Within LAK ΔSCF on r2SCAN geometries, a Hf atom (bonded to 6 O at 2.03 to 2.17 Å; 2.0 Å from the defect's centre; 2.8 Å into the monoclinic HfO2(010) from the electrode's outer plane) at an O vacancy (1.8 Å into the monoclinic HfO2(010) from the electrode's outer plane) in a stack of W(110)/m-HfO2(010)/W(110) stack with 5.6 extra O atoms per nm² (remark: atoms' shifts narrowly missed their lab check; one small model of the interface; a final state screened by an electron from the metal, up to 1 eV under the poorly screened one; the oxide's binding energies are probably too high) is found to have an offset of the solid's Fermi-referenced Hf 4f binding energy from the vacuum-referenced Hf 4f ionization energy of gaseous HfF4 of -9.11 eV. Within PBEsol ΔSCF on r2SCAN geometries, a Hf atom (bonded to 6 O at 2.10 to 2.29 Å and 1 N at 2.20 Å; bonded to the added N; 2.9 Å into the monoclinic HfO2(010) from the electrode's outer plane) at N on O's site (1.4 Å outside the electrode's outer plane) in a stack of monoclinic-phase HfO2(010) between two Mo(110) electrodes (remark: atoms' shifts narrowly missed their lab check; one small model of the interface; a final state screened by an electron from the metal, up to 1 eV under the poorly screened one; the oxide's binding energies are probably too high) is found to have an offset of the solid's Fermi-referenced Hf 4f binding energy from the vacuum-referenced Hf 4f ionization energy of gaseous HfF4 of -8.79 eV. A Hf atom (bonded to 6 O at 1.91 to 2.25 Å and 1 Cl at 2.42 Å; bonded to the added Cl; 3.0 Å into the orthorhombic Hf0.5Zr0.5O2 from the electrode's outer plane that the polarization points towards) at Cl on O's site (1.5 Å into the orthorhombic Hf0.5Zr0.5O2 from the electrode's outer plane that the polarization points towards) in a stack of TiN(111)–orthorhombic Hf0.5Zr0.5O2–TiN(111) sandwich structure with its oxygen content raised by 5.6 atoms/nm² was studied in r2SCAN ΔSCF (remark: atoms' shifts narrowly missed their lab check; one small model of the interface; the oxide has a head-to-head domain wall; a final state screened by an electron from the metal, up to 1 eV under the poorly screened one; the oxide's binding energies are probably too high), where its offset of the solid's Fermi-referenced Hf 4f binding energy from the vacuum-referenced Hf 4f ionization energy of gaseous HfF4 equals -8.26 eV. A Hf atom (bonded to 6 O at 2.04 to 2.37 Å and 1 N at 2.63 Å; 2.3 Å from the defect's centre; 2.7 Å into the monoclinic HfO2(010) from the electrode's outer plane) at an O vacancy (2.2 Å into the monoclinic HfO2(010) from the electrode's outer plane) in a stack of metal-insulator-metal stack of monoclinic (010) HfO2 with (001) TiN electrodes was studied in LAK ΔSCF on r2SCAN geometries (remark: atoms' shifts narrowly missed their lab check; one small model of the interface; the stack has a lower, rebuilt form; a final state screened by an electron from the metal, up to 1 eV under the poorly screened one; the oxide's binding energies are probably too high), where its offset of the solid's Fermi-referenced Hf 4f binding energy from the vacuum-referenced Hf 4f ionization energy of gaseous HfF4 equals -8.03 eV.